Compound & Symmetry & System & Theory & Remark & Result \\
\hline
Ni1 O4 Sn3 & - & two-dimensional (2D) nanosheet & PBE & doubtful & IP 4.81 eV \\
MoSi3C4 & P3m1 & neutral Cu interstitial, 32-atom cell & PW91 & - & total magnetization of the cell 0.000 μB; largest on-site spin moment 0.000 μB \\
Pt1 Se4 Ta1 & P$\bar{3}$m1 & - & LDA & - & electronic DOS in a window of about ±0.4 eV centered on the Fermi energy 0.344 states/eV per atom \\
Cd1 Pb3 Te4(1 0 0) slab & C2/m & t$_{film}$ = 7.3 Å & r2SCAN & - & IP 4.30 eV \\